DFT results

hydrogen-passivated (2×1) reconstruction of the silicon (001) surface, outside the reaction site, reaction SiH3Cl(g) → SiH2Cl* + H* (dissociative adsorption) at the two atoms of one dimer (bare Si and bare Si), 2.36 nm² supercell; transition-state theory on HSE06-D3(BJ)//r²SCAN+rVV10 with a CCSD(T) cluster correction (remark: r2SCAN+rVV10 missed its lab check on barriers); lg(k/s⁻¹), adsorbed state → TS, at 800 °C: 11.5